Computed values

InOBr on InSe / HSE06 with r2SCAN's spin-orbit shift / theoretical Eg(InSe): 2.39 eV / theoretical Eg(InOBr): 3.65 eV
Rh(001)/baddeleyite-structured HfO2(111) interface / r2SCAN+rVV10 with HSE06 band edges / n-SBH: 2.34 eV
P-4m2 InGaAs2(100) [zincblende (110)] on Pmc21 ScAlN2(010) [wurtzite (10-10)] / r2SCAN+rVV10 / work of separation per unit area: 1.30 J m-2 / smallest cross-interface atomic separation: 2.19 Å / interface dipole: 2.20 eV
film of GaAs(111)B on Ba2ZnN2(101), coincidence cell 4 / r2SCAN+rVV10 with HSE06 band edges / valence band offset Ev(GaAs) − Ev(Ba2ZnN2): 0.846 eV / conduction band offset Ec(GaAs) − Ec(Ba2ZnN2): 0.968 eV
film of Co2FeSi(110) on Cu3VS4(110) / r2SCAN+rVV10 / smallest cross-interface atomic separation: 2.26 Å / interface dipole: 0.954 eV
Pnma CaZrO3(010) on P63/mmc InGaO3(11-20) / r2SCAN+rVV10 with HSE06 band edges / valence band offset Ev(CaZrO3) − Ev(InGaO3): -0.997 eV / conduction band offset Ec(CaZrO3) − Ec(InGaO3): 1.34 eV
film of LiPd(10-11) on YVO4(100) / r2SCAN+rVV10 / smallest cross-interface atomic separation: 1.88 Å / interface dipole: -0.811 eV
F-43m TbNiSb(100) on Fm-3m MnO(100) / r2SCAN+rVV10 with HSE06 band edges (remark: 4f levels left out) / valence band offset Ev(TbNiSb) − Ev(MnO): 1.55 eV / conduction band offset Ec(TbNiSb) − Ec(MnO): -1.02 eV